DFT results

SiO2/Si(001) under 1.5% biaxial compressive strain, Si dangling bond (backed by three Si, a model of the Pb1 centre) (charge +1; 1.4 Å into the Si from the interface; nearest its centre are Si at 0.0 Å, Si at 2.3 Å and Si at 2.3 Å) in a stack; PBEsol on HSE06 geometries (remark: atoms' shifts narrowly missed their lab check; one small model of the interface); initial-state Si 2p binding-energy shift caused by the defect (one atom 0.0 Å from the defect's centre) 1.34 eV; initial-state Si 2p binding-energy shift caused by the defect (one atom 2.3 Å from the defect's centre, the lower in value of 2 sorts there) 0.51 eV; initial-state Si 2p binding-energy shift caused by the defect (one atom 2.3 Å from the defect's centre, the higher in value of 2 sorts there) 0.63 eV; initial-state Si 2p binding-energy shift caused by the defect (one atom 2.4 Å from the defect's centre) 0.56 eV; initial-state Si 2p binding-energy shift caused by the defect (one atom 3.1 Å from the defect's centre) 0.58 eV; initial-state O 1s binding-energy shift caused by the defect (one atom 3.2 Å from the defect's centre) 0.39 eV
SiO2 on (1-100) 4H-SiC, C dangling bond (backed by three Si) (charge 0; spin moment 1 μB; 1.4 Å into the 4H-SiC from the interface; nearest its centre are C at 0.0 Å, Si at 1.8 Å and Si at 1.8 Å) in a stack; PBEsol on HSE06 geometries (remark: atoms' shifts narrowly missed their lab check; one small model of the interface); initial-state Si 2p binding-energy shift caused by the defect (mean over 2 atoms 3.4 Å from the defect's centre) 0.01 eV